Calculated properties

compound, space group, theory, result
tetragonal sodium borohydride, P4₂/nmc, r2SCAN, average Bader volume of Na 9.3 Å^3; average Bader volume of B 3.8 Å^3; average Bader volume of H 10.1 Å^3
Cs₃Li₂NpBr₉, P3̄m1, r²SCAN+rVV10, E_form -1.89 eV/atom